the Ta11CaN12 (11-20) surface (R32) was studied in r²SCAN, where its surface formation energy equals 2.3 J/m².

the GaZr4N2 (20-21) surface (P6_3/mmc) was studied in r²SCAN, where its surface formation energy equals 1.9 J/m².

Within r²SCAN, the Ru3WSc2 (010) surface (Cmmm) is found to have a surface formation energy of 2.0 J/m².

Within r²SCAN, the (100) surface of Ti3Cu2O (P4132) is found to have a surface formation energy of 2.1 J/m².

Within r²SCAN, the Fe3MnSc2 (21-31) surface (R-3m) is found to have a surface formation energy of 2.0 J/m².

Within r²SCAN+rVV10, the (10-1) surface of Ga3AsTe3 (Cm) is found to have a surface formation energy of 0.5 J/m².

Within r²SCAN, the Zr2ScN3 (010) surface (Immm) is found to have a surface formation energy of 1.6 J/m².

Within r²SCAN, the β-GaLiO2 (010) surface is found to have a surface formation energy of 1.4 J/m².

the Mn3Ta (331) surface (Fm-3m) was studied in r²SCAN, where its surface formation energy equals 2.1 J/m².

Within r²SCAN, the Zn5CuZr (001) surface (P4/mmm) is found to have a surface formation energy of 1.4 J/m².

the CoYGe (001) surface (P4/nmm) (nonmagnetic calculation) was studied in r²SCAN, where its surface formation energy equals 0.7 J/m².

the Pb3La4 (411) surface (I-43d) was studied in r²SCAN+rVV10, where its surface formation energy equals 1.1 J/m².

Within r²SCAN, the ordered LaTe0.25S0.75 (10-11) surface (P6_3/mmc) is found to have a surface formation energy of 0.9 J/m².

Within r²SCAN, the ordered V5Ge1.5Si1.5 (001) surface (Fmm2) is found to have a surface formation energy of 2.1 J/m².

the ordered Sc0.5Ga0.5N (010) surface (Pna2_1) was studied in r²SCAN, where its surface formation energy equals 1.6 J/m².

Within r²SCAN+rVV10, the (100) surface of SrHfO3 (Pnma) is found to have a surface formation energy of 1.6 J/m².